First-principles data

Bi-substituted Si3Ge (P-4m2, 12.5% of the Ge sublattice, dopant concentration 1.5×10²¹ cm⁻³), ordered alloy, periodic array of neutral dopants, at the undoped r2SCAN lattice, no spin-orbit coupling by HSE06 on r2SCAN geometries (remark: not checked against measurements) → shift on doping of the lowest level into which the conduction band edge splits -0.449 eV, spectral weight of the lowest level into which the conduction band edge splits 83 %, shift on doping of the second-lowest level into which the conduction band edge splits 0.242 eV, spectral weight of the second-lowest level into which the conduction band edge splits 14 %
pristine monoclinic ZrO2(-111), C atom (bonded to 3 H and C) of intact adsorbed EtSH, coverage 0.75 per nm² by r2SCAN ΔSCF on r2SCAN+rVV10 geometries (remark: not checked against measurements) → core-level C 1s binding-energy shift (relative to C bonded to 3 H and C in gaseous EtSH) -0.74 eV, initial-state part of the C 1s shift (relative to C bonded to 3 H and C in gaseous EtSH) 0.41 eV, final-state (screening) part of the C 1s shift (relative to C bonded to 3 H and C in gaseous EtSH) -1.15 eV
interstitial O in amorphous In-Ga-Zn oxide (In:Ga:Zn = 10:1:1), at a site where it rests at charge 0 as a peroxide ion, with O bonded to Zn at 2.10 Å, In at 2.28 Å, and O bonded to In at 2.18 Å, In at 2.19 Å, In at 2.37 Å by HSE06 hybrid DFT (remark: a learned potential made the glass; not checked against measurements, and a related check on crystals missed; a single hole may be bound too weakly; one site in one model; includes a lasting rearrangement of the glass) → effective correlation energy U -0.85 eV
gaseous HfBr(NMe2)2, name: bromobis(dimethylamido)hafnium by r2SCAN-D4//ωB97X-D3(BJ) (remark: not checked against measurements) → vertical ionization energy 6.20 eV, adiabatic ionization energy 5.97 eV, vertical electron affinity 0.27 eV, adiabatic electron affinity 0.33 eV, anion vertical detachment energy 0.49 eV
Ru(0001)-(2×2) with 0.25 ML of O in hcp sites, Mg atom (bonded to 6 C, and to O of the surface) of intact adsorbed MgCp2, coverage 0.99 per nm² by r2SCAN+rVV10 (remark: partly dissociated, with a bond stretched by over 18%) → shortest bond length Mg-C 2.31 Å, longest bond length Mg-C 2.40 Å, bond length Mg-O (to the surface) 1.97 Å, height above the adsorbate-free surface's top heavy atom 1.6 Å
amorphous InGaZnO4 surface at a coverage of 6.9 OH per nm², surface Ga atom (bonded to 5 O; 4.4 Å below the adsorbate-free surface's top heavy atom) beside the adsorbed product of the step O-AlMeCl* + H2O → O-AlCl(OH)* + CH4 (earlier: AlMe2Cl monomer binds at O-H and loses Me as CH4), coverage 0.86 per nm² by r2SCAN on r2SCAN+rVV10 geometries (remark: one small patch, and a learned potential made the glass; the surface is metastable, as it has a lower form; the product may have lower forms) → Bader charge of Ga (ground state) 1.92 e, Bader charge of Ga (with the core hole, counting its charge) 2.30 e
amorphous indium gallium oxide with an atomic In:Ga ratio of 1:1, In atom (bonded to 6 O; 2.61 Å from the defect) at interstitial H (charge -1; as a hydroxyl; nearest metals Ga at 2.6 Å, In at 2.6 Å, In at 2.6 Å, In at 2.7 Å and In at 3.2 Å) by HSE06 on r2SCAN geometries (remark: such values missed their lab check, which had only other elements; a learned potential made the glass; it may ionize in a larger cell; metals trap two of the electrons, and in HSE06 such forms are almost never as stable as charge +1) → quadrupole coupling C_Q of ¹¹⁵In 244 MHz
the transition state in the aqueous cleavage of the Ge-Si bond of Ge(SiH3)F2-SiH3 (a cluster model of SiGe) by HF, 3 further explicit waters, etchant at 1 mol/L, direct path with no adduct; at this point: Ge-F forms, Ge-Si breaks and 3 H transfers by ωB97M-V/SMD//B3LYP-D4 → Ge-Si Wiberg bond order (bond to the leaving group) 0.13, intrinsic atomic orbital charge on the central Ge 1.41 e, intrinsic atomic orbital charge on the leaving Si -0.11 e, Ge-F Wiberg bond order (forming bond) 0.62
gaseous Rh(O2CH)2, name: bis(formato)rhodium by ωB97M-V//ωB97X-D3(BJ) (remark: not checked against measurements; a ground state's spin is unsure) → adiabatic ionization energy 9.33 eV
aluminum-doped HfO2/SiO2 on (001) silicon, O atom (bonded to 2 Si at 1.66 to 1.68 Å and 1 Hf at 2.74 Å; 0.8 Å into the amorphous SiO2 from the SiO2/HfO2 interface nearest the channel's lower face) in a stack by HSE06 hybrid DFT (remark: one small model of the interface) → intrinsic-atomic-orbital (IAO) charge of O (ground state) -0.91 e
gaseous Y(EtCp)3, name: tris(ethylcyclopentadienyl)yttrium by ωB97M-V//ωB97X-D3(BJ) → change in the cation's energy on relaxing from the neutral's geometry -0.21 eV
the aqueous reaction SiF3(NHSiH3) + H2SO4 → SiH3(NH2) + SiF3(OS(O)2(OH)), undissociated molecules at 1 mol/L in pure water, no explicit solvent by ωB97M-V/C-PCM//B3LYP-D4 (remark: checked against only a few measurements) → Gibbs energy of reaction at 25 °C 12.2 kJ/mol
substitutional Mo on the Sc site at the Σ5 (210)[001] symmetric tilt grain boundary in L1₂-ordered Al3Sc, one solute atom per 1.12 nm² by RPBE (remark: not checked against measurements) → segregation energy from a substitutional site in bulk Al3Sc (negative if bound) (most stable site) -0.39 eV
gaseous BF2Cl, name: chlorodifluoroborane by binary-encounter-Bethe (BEB) theory on Hartree-Fock orbitals with an ωB97M-V threshold (remark: not checked against measurements) → peak total electron-impact ionization cross section 5.94 Å², electron energy at the peak of the ionization cross section 96 eV
Al(Me-amd)(CH3) adsorbed on Al-terminated θ-CuAl2(001) precovered with 8.2 N per nm², 1.46 nm² cell, Me-amd: N,N'-dimethylacetamidinate by r2SCAN+rVV10//rev-vdW-DF2 (remark: the same calculation in rev-vdW-DF2 missed its lab check on clean surfaces; the surface itself rearranges; the search may have missed a lower arrangement of the layer; may include a further rebuilding of the surface) → formation energy (against Al(s), CH4(g), NH3(g) and H2(g)) 1.82 eV
amorphous Al2O3 with 7.2 OH per nm², isopropoxodimethylaluminium adsorbed on a full inhibitor layer of bis(dimethylamino)dimethylsilane (bound by SiMe2(NMe2)2 + H* → SiC4H12N* + C2H7N; 1.8 per nm²), less one molecule per cell,, 1.11 nm² cell, gas at 10 Pa by transition-state theory on r2SCAN+rVV10 (remark: not checked against measurements; one patch of a glass that a learned potential made; the slab has a lower form; with estimated vibrations) → log10 of the equilibrium fractional coverage by the intact molecule, ignoring reactions (250 °C) 0.0
gas-phase ligand exchange Mo(CH2CHCH2)Cp(CO)2 + Zn(C2H5)2 → Mo(C2H5)Cp(CO)2 + Zn(CH2CHCH2)(C2H5) by ωB97M-V//ωB97X-D3(BJ) (remark: not checked against measurements) → transition-state enthalpy at 298 K (relative to the separated reactants, singlet path, step 2 of 2) 107.8 kJ/mol
gaseous RuBr2(CO)4⁺, doublet, cation of: dibromotetracarbonylruthenium by ωB97X-D3(BJ) → Ru-Br distance (center to ligand) 2.514 Å, shortest Ru-C distance (center to ligand) 1.933 Å, longest Ru-C distance (center to ligand) 2.000 Å, Br-Ru-Br angle 67 degrees, smallest Br-Ru-C angle 87 degrees, largest Br-Ru-C angle 167 degrees
HNEtMe adsorbed on hydroxylated monoclinic HfO2(-111), with 2.3 terminal OH and 2.3 bridging OH per nm², coverage 0.76 per nm², intact by rev-vdW-DF2//r2SCAN+rVV10 (remark: not checked against measurements) → adsorption energy (negative if bound) -1.33 eV
clean Si(001)-(2×1) surface, band of the scissor of BH2 bonded to Si (one mode per cell) at the reacting site after the step BH3(g) → BH2* + H* (at the two atoms of one dimer (bare Si and bare Si)), 2.4 nm² cell by rev-vdW-DF2 (remark: not checked against measurements; the product may have lower forms) → infrared intensity (per cell, field normal to the surface) 13 km/mol
gas-phase reaction NbCl4(OH) → NbCl4 + OH by a collision-limit estimate on CCSD(T)//PBE0-D3(BJ) (remark: not checked against measurements) → log10 of an upper bound on the high-pressure rate constant in s⁻¹ (200 °C) -19.9, log10 of an upper bound on the high-pressure rate constant in s⁻¹ (300 °C) -13.4, log10 of an upper bound on the high-pressure rate constant in s⁻¹ (400 °C) -8.8
reaction [Zn(C6H5N3)(H2O)5]²⁺ ⇌ [Zn(C6H4N3)(H2O)5]⁺ + H⁺ in aqueous solution, ligand, in any protonation state: benzotriazole by ωB97M-V/C-PCM//B3LYP-D4 with no outer waters and a literature proton hydration energy (remark: the same calculation in ωB97M-V/SMD missed its lab check) → pKa at 25 °C 1.6
a-MoO3 with 4.1 OH/nm² (Mo native oxide model), reaction MoCp2H2 → MoH(C5H5)2* + H* (MoCp2H2 = bis(cyclopentadienyl)dihydridomolybdenum), 1.46 nm² cell by r2SCAN+rVV10 (remark: one patch of a glass that a learned potential made) → length of the new Mo-O bond in the product 2.03 Å, length of the new H-Mo bond in the product 1.70 Å
4H-SiC (space group P63mc), Ir_Si, on the hexagonal site of Si, net spin 1 μB at charge 0 and 2 μB at charge -1 by HISS + one-dimensional multiphonon theory with HSE06 coupling (remark: from an extrapolated curve; such values missed their lab check badly, and real capture can be far faster) → direct multiphonon capture cross-section at 300 K (electron capture at charge 0) 7.5e-18 cm²